* ZrCo2Si2 [I4/mmm], averaged over orientations, single crystal with fully diffuse surfaces: RPBE + a Boltzmann size-effect model (remark: not checked against measurements; its bulk resistivity comes from a calculation that missed its lab check) square-wire resistivity at 295 K and 5 nm linewidth 44.0 μΩ-cm, square-wire resistivity at 295 K and 10 nm linewidth 29.6 μΩ-cm, square-wire resistivity at 295 K and 20 nm linewidth 22.3 μΩ-cm, square-wire resistivity at 295 K and 50 nm linewidth 18.0 μΩ-cm